Relaxed structures from a DFT study of Ge on Ga's site at the perfect screw dislocation in GaAs (F-43m)

They can include metastable forms and reference structures, such as a clean host or a free molecule. Learned potentials proposed many of the starting structures, and made any amorphous part.

The defect in the dipole's cell (As288Ga287Ge, net moment 1 μB), relaxed in r2SCAN:
576
Lattice="21.2493 -19.6576 2.0034 20.655 19.6576 -2.0062 0 0 16.0337" pbc="T T T"
Ga 30.107 10.236 -0.967
Ga 13.839 6.892 -0.677
As 13.842 9.346 -0.745
As 27.775 9.473 -0.747
As 25.46 6.191 -0.562
Ga 16.156 10.178 -0.596
Ga 23.124 10.262 -0.564
As 16.155 12.633 -0.557
Ga 25.431 13.558 -0.588
As 18.511 6.124 -0.504
Ga 20.821 6.966 -0.486
As 20.811 9.42 -0.527
As 23.116 12.718 -0.502
Ga 18.463 13.475 -0.47
Ga 18.54 3.672 -0.361
As 18.44 15.928 -0.319
Ga 20.738 16.784 -0.29
Ga 40.733 0.4 0.032
As 20.658 19.232 -0.021
Ga 5.79 0.483 0.115
Ga 29.902 0.595 0.123
As 25.685 -3.663 0.374
Ga 14.123 -2.955 0.382
As 5.689 2.923 0.387
Ga 35.986 3.605 0.439
Ga 28.001 -2.84 0.459
As 33.675 2.728 0.604
Ga 8.004 3.697 0.62
As 11.854 -3.882 0.694
As 8.01 6.163 0.733
As 30.406 -6.956 0.828
Ga 11.812 -6.297 0.775
Ga 31.289 6.953 0.909
As 10.336 9.403 0.98
As 31.292 9.41 0.986
As 9.461 -6.968 1.123
Ga 10.33 6.942 1.061
Ga 32.72 -6.17 1.182
As 32.716 -3.699 1.246
As 28.942 6.253 1.223
Ga 12.665 10.182 1.211
As 12.727 2.785 1.329
Ga 28.94 3.832 1.296
Ga 26.616 10.281 1.301
As 15.017 6.092 1.373
As 17.324 9.379 1.427
As 24.296 9.456 1.425
As 26.617 12.742 1.369
Ga 14.979 13.454 1.431
Ga 7.041 -2.768 1.531
Ga 15.03 3.635 1.519
As 21.99 6.157 1.527
Ga 17.332 6.924 1.476
Ga 24.3 7.001 1.453
Ga 19.637 10.218 1.478
As 19.625 12.673 1.53
Ga 21.934 13.515 1.526
As 4.74 -3.64 1.589
Ga 35.036 -2.93 1.581
As 26.653 2.916 1.567
As 10.712 -0.568 1.66
As 19.71 2.851 1.681
Ga 22.011 3.702 1.666
As 21.899 15.967 1.685
As 34.892 -0.491 1.93
Ga 12.945 0.37 1.917
Ga 26.583 0.455 1.857
As 17.502 -0.453 2.024
As 24.329 -0.398 1.973
Ga 2.281 0.438 2.01
Ga 19.794 0.404 1.971
Ga 37.215 0.366 2.014
As 6.958 -0.332 2.099
As 20.007 -16.808 2.3
Ga 22.31 -15.954 2.312
As 22.197 -3.691 2.284
Ga 17.57 -2.905 2.274
Ga 24.499 -2.838 2.319
As 22.284 -13.5 2.447
As 19.923 -6.989 2.441
Ga 22.233 -6.145 2.444
As 15.27 -3.753 2.403
As 37.164 2.808 2.397
Ga 4.534 3.732 2.409
Ga 17.626 -12.746 2.495
Ga 24.595 -12.663 2.518
As 17.619 -10.287 2.545
As 24.592 -10.205 2.545
Ga 19.934 -9.445 2.493
Ga 15.28 -6.207 2.54
As 15.309 -13.587 2.595
As 26.908 -6.91 2.598
As 29.264 -3.644 2.573
Ga 10.612 -2.914 2.614
Ga 26.904 -9.364 2.676
As 9.176 3.014 2.722
Ga 32.498 3.619 2.741
Ga 12.967 -9.479 2.762
As 12.97 -7.029 2.775
Ga 29.238 -6.108 2.771
Ge 30.04 0.577 2.752
As 32.469 6.087 2.84
Ga 30.113 10.244 3.044
Ga 9.076 0.609 3.069
As 11.523 6.11 3.134
As 33.916 -7.023 3.201
Ga 8.29 -6.1 3.192
Ga 31.564 -2.877 3.248
As 30.133 2.972 3.243
Ga 11.524 3.643 3.228
Ga 13.841 6.921 3.334
Ga 27.783 7.003 3.285
As 13.832 9.382 3.265
As 27.785 9.46 3.275
As 8.316 -3.629 3.365
As 25.467 6.187 3.45
Ga 16.152 10.194 3.412
Ga 23.12 10.254 3.445
As 16.143 12.649 3.45
Ga 25.426 13.55 3.412
As 18.503 6.113 3.503
Ga 20.814 6.959 3.52
As 20.807 9.414 3.48
As 23.113 12.709 3.503
Ga 18.454 13.486 3.54
As 36.214 -3.751 3.577
As 16.217 2.81 3.583
Ga 18.528 3.658 3.648
Ga 25.487 3.734 3.565
Ga 38.515 -2.906 3.701
Ga 3.544 -2.833 3.653
As 23.186 2.888 3.688
As 18.423 15.94 3.691
Ga 20.724 16.791 3.722
As 27.919 -0.319 3.81
As 38.443 -0.456 3.963
As 3.386 -0.394 3.996
As 20.965 -0.423 3.997
Ga 16.262 0.372 3.966
Ga 23.243 0.44 3.969
Ga 40.737 0.4 4.011
As 20.633 19.24 4
As 13.935 -0.483 4.068
Ga 33.808 0.338 4.056
Ga 5.653 0.44 4.078
As 31.562 -0.601 4.207
As 23.48 -16.771 4.292
Ga 18.821 -16.002 4.335
As 18.739 -3.728 4.291
Ga 21.038 -2.873 4.26
Ga 18.761 -6.183 4.44
As 25.713 -3.622 4.381
Ga 14.078 -2.928 4.389
Ga 28.036 -2.778 4.434
As 5.71 2.908 4.396
As 18.8 -13.544 4.478
As 25.763 -13.472 4.528
Ga 21.113 -12.697 4.46
As 21.107 -10.239 4.499
Ga 23.423 -9.396 4.533
As 16.453 -7.026 4.529
As 23.418 -6.935 4.472
Ga 35.969 3.618 4.467
Ga 14.142 -12.773 4.647
Ga 16.455 -9.481 4.566
Ga 25.737 -6.089 4.558
Ga 28.076 -12.65 4.698
As 14.143 -10.319 4.715
As 28.079 -10.197 4.702
As 11.745 -3.664 4.68
As 33.663 2.763 4.659
Ga 7.998 3.835 4.68
As 30.414 -6.956 4.843
Ga 11.76 -6.149 4.775
As 7.989 6.258 4.755
Ga 30.405 -9.412 4.931
Ga 31.288 6.927 4.916
As 10.339 9.42 4.989
As 31.289 9.39 4.988
As 9.452 -6.949 5.139
Ga 10.334 6.961 5.067
Ga 32.758 -6.241 5.189
As 32.775 -3.818 5.245
As 28.973 6.13 5.234
Ga 12.663 10.2 5.244
Ga 26.605 10.287 5.302
As 12.72 2.735 5.367
Ga 28.966 3.656 5.391
As 15.012 6.074 5.376
As 17.323 9.376 5.428
As 24.293 9.448 5.432
As 26.601 12.739 5.378
Ga 7.06 -2.81 5.504
Ga 15.027 3.61 5.534
As 21.985 6.157 5.533
Ga 17.327 6.918 5.482
Ga 24.296 6.992 5.462
Ga 19.637 10.218 5.483
As 19.629 12.675 5.531
Ga 14.978 13.456 5.452
Ga 21.941 13.52 5.53
As 4.746 -3.655 5.588
Ga 35.055 -2.937 5.594
As 26.641 2.921 5.589
Ga 9.04 0.556 5.674
As 19.71 2.85 5.683
Ga 22.013 3.704 5.668
As 21.911 15.976 5.684
Ga 19.78 0.401 5.943
Ga 26.787 0.49 5.865
As 17.498 -0.462 5.968
As 35.068 -0.493 5.962
As 6.832 -0.389 6.028
As 24.47 -0.379 5.974
Ga 37.326 0.365 6.021
Ga 12.849 0.329 6.131
Ga 2.274 0.439 6.054
As 20.003 -16.81 6.302
Ga 22.306 -15.96 6.314
As 22.217 -3.68 6.297
Ga 17.561 -2.91 6.266
Ga 24.523 -2.822 6.334
As 15.262 -3.763 6.383
As 37.185 2.806 6.4
Ga 4.53 3.73 6.39
As 22.287 -13.504 6.452
Ga 17.625 -12.739 6.507
Ga 24.598 -12.661 6.526
Ga 19.937 -9.439 6.504
As 19.93 -6.982 6.454
Ga 15.277 -6.217 6.534
Ga 22.243 -6.137 6.454
As 15.31 -13.578 6.618
As 17.622 -10.281 6.558
As 24.592 -10.205 6.552
As 26.908 -6.919 6.603
As 29.247 -3.631 6.585
Ga 12.961 -9.487 6.736
Ga 26.911 -9.379 6.677
As 12.96 -7.032 6.721
As 9.17 2.87 6.653
Ga 29.229 -6.092 6.772
Ga 10.609 -3.016 6.826
Ga 32.43 3.623 6.809
As 32.462 6.094 6.862
Ga 30.108 10.229 7.047
As 10.695 -0.59 7.083
As 31.684 -0.537 7.127
As 11.508 6.104 7.135
Ga 8.268 -6.109 7.211
Ga 31.582 -2.951 7.179
Ga 11.479 3.642 7.202
Ga 27.779 7.005 7.248
As 33.908 -7.002 7.255
Ga 13.838 6.895 7.335
As 13.841 9.349 7.263
As 27.779 9.455 7.259
As 8.272 -3.652 7.404
As 30.13 2.836 7.375
Ga 16.155 10.181 7.419
Ga 23.124 10.261 7.45
Ga 25.43 13.559 7.425
As 18.51 6.124 7.51
As 25.468 6.178 7.453
Ga 20.82 6.965 7.529
As 20.811 9.421 7.487
As 16.154 12.635 7.455
As 23.115 12.718 7.512
Ga 18.462 13.477 7.546
As 36.208 -3.751 7.605
As 16.241 2.815 7.597
Ga 25.482 3.724 7.608
Ga 38.507 -2.904 7.724
Ga 3.559 -2.825 7.652
As 23.177 2.887 7.691
Ga 18.539 3.672 7.653
As 18.439 15.931 7.694
Ga 20.738 16.785 7.725
Ga 23.24 0.437 7.929
As 38.434 -0.457 8.018
As 3.484 -0.381 8.007
As 20.941 -0.419 7.981
As 27.81 -0.385 7.976
Ga 33.8 0.315 7.981
Ga 16.426 0.38 7.966
Ga 40.718 0.401 8.043
As 20.656 19.234 7.988
As 14.186 -0.506 8.054
Ga 5.788 0.483 8.13
As 23.473 -16.768 8.302
Ga 18.828 -15.994 8.343
As 18.725 -3.72 8.294
Ga 21.027 -2.868 8.26
Ga 18.753 -6.176 8.446
As 25.701 -3.656 8.398
Ga 14.122 -2.956 8.397
As 5.688 2.923 8.402
As 18.806 -13.54 8.484
As 25.765 -13.471 8.539
Ga 21.116 -12.698 8.464
As 21.108 -10.243 8.506
Ga 23.421 -9.403 8.542
As 16.441 -7.016 8.538
As 23.412 -6.948 8.481
Ga 28.013 -2.808 8.478
Ga 30.012 0.529 8.461
Ga 35.982 3.616 8.463
Ga 16.447 -9.473 8.576
Ga 25.727 -6.11 8.567
Ga 8.003 3.697 8.636
Ga 14.13 -12.752 8.661
Ga 28.072 -12.629 8.741
As 14.125 -10.287 8.724
As 28.078 -10.178 8.728
As 11.853 -3.884 8.709
As 33.684 2.745 8.653
As 8.009 6.163 8.748
As 30.409 -6.938 8.849
Ga 11.811 -6.3 8.79
Ga 30.41 -9.403 8.943
Ga 31.288 6.956 8.927
As 10.337 9.402 8.995
As 31.293 9.414 9.002
As 9.46 -6.972 9.137
Ga 10.329 6.941 9.076
Ga 32.721 -6.147 9.221
As 28.941 6.257 9.24
Ga 12.669 10.169 9.226
As 32.709 -3.671 9.312
As 12.727 2.784 9.344
Ga 28.954 3.836 9.321
Ga 26.617 10.278 9.306
As 15.017 6.091 9.386
As 17.325 9.378 9.44
As 24.297 9.454 9.437
As 26.617 12.74 9.38
Ga 7.041 -2.768 9.546
Ga 15.03 3.634 9.533
As 21.991 6.156 9.539
Ga 17.332 6.923 9.49
Ga 24.302 6.999 9.464
Ga 19.637 10.218 9.492
As 19.627 12.672 9.543
Ga 14.987 13.444 9.451
Ga 21.935 13.515 9.54
As 4.74 -3.639 9.603
Ga 35.036 -2.93 9.615
As 26.665 2.907 9.599
As 10.712 -0.569 9.676
As 19.709 2.851 9.693
Ga 22.01 3.7 9.678
As 21.901 15.968 9.699
Ga 12.945 0.369 9.932
Ga 26.598 0.438 9.906
As 17.503 -0.453 10.034
As 34.938 -0.487 9.988
As 24.333 -0.397 9.994
Ga 2.28 0.438 10.023
Ga 19.796 0.404 9.976
As 6.957 -0.333 10.113
Ga 37.244 0.375 10.05
As 20.005 -16.807 10.313
Ga 22.308 -15.954 10.326
As 22.195 -3.692 10.299
Ga 17.571 -2.904 10.287
Ga 24.496 -2.837 10.334
As 15.27 -3.752 10.418
As 37.178 2.817 10.414
Ga 4.533 3.731 10.424
As 22.284 -13.499 10.462
Ga 17.629 -12.741 10.512
Ga 24.595 -12.661 10.534
Ga 19.935 -9.444 10.508
As 19.923 -6.988 10.457
Ga 22.232 -6.145 10.459
As 15.315 -13.579 10.615
As 17.622 -10.283 10.561
As 24.594 -10.203 10.562
As 26.912 -6.903 10.617
Ga 15.281 -6.205 10.555
As 29.267 -3.619 10.618
Ga 10.612 -2.915 10.629
Ga 26.907 -9.359 10.693
As 9.175 3.012 10.738
Ga 12.967 -9.476 10.778
As 12.97 -7.027 10.791
Ga 29.243 -6.092 10.794
Ga 32.483 3.65 10.77
As 32.478 6.113 10.862
Ga 29.985 0.641 11.009
Ga 9.075 0.607 11.084
As 11.523 6.107 11.149
Ga 30.113 10.251 11.058
As 33.926 -7.04 11.216
Ga 8.29 -6.101 11.206
Ga 11.524 3.64 11.244
As 30.127 3.046 11.297
Ga 13.843 6.912 11.35
Ga 27.775 7.023 11.291
As 13.837 9.37 11.28
As 27.782 9.475 11.288
As 8.315 -3.63 11.38
Ga 31.568 -2.905 11.363
Ga 16.156 10.185 11.429
Ga 25.428 13.548 11.426
As 18.503 6.113 11.518
As 25.464 6.192 11.464
Ga 20.815 6.958 11.534
As 20.808 9.413 11.495
Ga 23.121 10.254 11.458
As 16.151 12.64 11.467
As 23.114 12.709 11.517
As 36.23 -3.761 11.594
As 16.216 2.811 11.598
Ga 25.481 3.738 11.578
Ga 18.46 13.481 11.557
Ga 38.528 -2.908 11.72
Ga 3.545 -2.833 11.668
As 23.179 2.891 11.702
Ga 18.527 3.657 11.662
As 18.433 15.935 11.708
Ga 20.732 16.789 11.739
As 27.876 -0.335 11.907
As 38.473 -0.457 11.986
As 3.385 -0.394 12.009
As 20.949 -0.424 12.007
Ga 16.264 0.372 11.979
Ga 23.22 0.442 11.972
Ga 40.759 0.402 12.031
As 20.645 19.238 12.022
As 13.936 -0.482 12.083
Ga 5.652 0.439 12.093
Ga 33.9 0.368 12.101
As 23.48 -16.771 12.306
As 18.735 -3.727 12.307
Ga 21.033 -2.873 12.273
As 31.655 -0.557 12.348
Ga 18.831 -15.997 12.352
As 25.688 -3.64 12.401
Ga 14.079 -2.926 12.404
As 5.709 2.907 12.412
As 18.804 -13.54 12.495
As 25.761 -13.474 12.544
Ga 21.115 -12.697 12.476
As 21.106 -10.24 12.515
Ga 23.42 -9.4 12.549
As 16.453 -7.021 12.545
As 23.41 -6.942 12.488
Ga 18.761 -6.181 12.455
Ga 27.99 -2.772 12.457
Ga 35.993 3.635 12.48
Ga 16.459 -9.475 12.583
Ga 25.725 -6.1 12.576
Ga 14.148 -12.758 12.663
Ga 28.075 -12.654 12.714
As 14.147 -10.307 12.733
As 28.077 -10.202 12.719
As 11.745 -3.662 12.696
As 33.687 2.788 12.667
Ga 7.997 3.832 12.696
Ga 11.76 -6.146 12.791
As 7.987 6.254 12.772
Ga 30.404 -9.424 12.947
As 30.414 -6.968 12.86
Ga 31.283 6.947 12.928
As 10.34 9.409 13.004
As 31.289 9.406 13.006
Ga 10.334 6.953 13.083
As 9.452 -6.944 13.155
Ga 32.766 -6.297 13.208
As 32.807 -3.878 13.28
As 28.953 6.194 13.26
Ga 12.669 10.175 13.261
Ga 26.603 10.292 13.319
As 12.72 2.734 13.384
Ga 28.935 3.74 13.361
As 15.013 6.072 13.395
As 17.325 9.373 13.448
As 24.291 9.453 13.448
As 26.601 12.743 13.395
Ga 7.061 -2.81 13.52
As 21.984 6.159 13.549
Ga 17.328 6.915 13.5
Ga 24.293 6.998 13.474
Ga 19.639 10.215 13.5
As 19.632 12.672 13.55
Ga 14.986 13.441 13.469
Ga 21.943 13.518 13.547
As 4.747 -3.657 13.603
Ga 35.079 -2.961 13.612
As 26.631 2.931 13.601
Ga 15.028 3.608 13.552
Ga 9.04 0.555 13.69
As 19.706 2.852 13.7
Ga 22.007 3.706 13.683
As 21.914 15.974 13.703
Ga 26.691 0.489 13.857
As 17.494 -0.461 13.985
As 35.137 -0.511 13.973
As 6.831 -0.389 14.044
As 24.404 -0.381 13.995
Ga 19.773 0.402 13.958
Ga 37.382 0.373 14.047
Ga 12.851 0.329 14.148
Ga 2.282 0.438 14.073
As 20.012 -16.809 14.319
Ga 22.312 -15.96 14.331
As 22.202 -3.684 14.315
Ga 17.56 -2.909 14.283
Ga 24.503 -2.826 14.347
As 15.262 -3.761 14.4
As 37.199 2.809 14.413
Ga 4.531 3.729 14.408
As 22.288 -13.505 14.47
Ga 17.633 -12.733 14.524
Ga 24.598 -12.664 14.543
Ga 19.938 -9.438 14.52
As 19.926 -6.982 14.471
Ga 22.237 -6.14 14.47
As 15.319 -13.566 14.633
As 17.625 -10.277 14.575
As 24.589 -10.21 14.569
As 26.899 -6.931 14.618
Ga 15.278 -6.214 14.551
As 29.221 -3.66 14.592
Ga 26.907 -9.389 14.695
As 12.96 -7.026 14.739
As 9.17 2.87 14.67
Ga 12.963 -9.479 14.752
Ga 29.221 -6.119 14.79
Ga 10.61 -3.015 14.843
Ga 32.453 3.643 14.793
As 31.66 -0.601 14.935
As 32.46 6.107 14.87
As 10.696 -0.59 15.1
Ga 8.269 -6.106 15.229
Ga 31.56 -3.034 15.166
Ga 11.479 3.641 15.22
As 11.508 6.103 15.154
As 33.921 -7.034 15.272
As 30.117 2.919 15.335
Ga 27.766 7.029 15.277
As 8.272 -3.65 15.421
As 36.224 -3.764 15.623
As 16.241 2.816 15.617
Ga 25.471 3.739 15.608
Ga 38.52 -2.911 15.739
Ga 3.562 -2.827 15.67
As 23.17 2.891 15.709
As 27.73 -0.417 15.943
Ga 33.816 0.316 15.904
As 38.454 -0.464 16.045
As 3.488 -0.383 16.027
As 20.922 -0.42 16.005
Ga 16.427 0.381 15.987
Ga 23.211 0.441 15.953
As 14.187 -0.504 16.073
As 23.475 -16.769 16.321
As 18.721 -3.721 16.314
Ga 21.022 -2.869 16.28
Ga 18.842 -15.991 16.36
As 18.809 -13.539 16.502
Ga 21.119 -12.698 16.482
As 21.107 -10.243 16.523
As 23.407 -6.951 16.498
Ga 18.752 -6.177 16.464
As 25.764 -13.473 16.557
Ga 16.448 -9.472 16.593
Ga 23.42 -9.405 16.559
As 16.44 -7.015 16.556
Ga 25.721 -6.118 16.582
Ga 14.134 -12.747 16.674
As 14.126 -10.284 16.74
As 28.076 -10.185 16.745
Ga 28.071 -12.633 16.758
Ga 30.41 -9.417 16.959
